First-principles data

Mg4SnSe2Te3 (#160), -2% biaxial strain in the (0001) plane / PET-OMat-S (machine-learned potential) / frequency of the lowest Γ-point optical mode (negative values denote imaginary frequencies): 46.01 cm-1
SrCaNBr (#166) / HSE / calculated direct gap E_g,dir: 3.235 eV
TaRh2B4 (#71), -1.5% uniaxial strain along [001] / r²SCAN (remark: without LO-TO splitting) / highest-frequency Γ mode without LO–TO splitting: 774 cm-1
Al5N3P2 (R-3m) / r²SCAN / calculated energy gap: 0.00 eV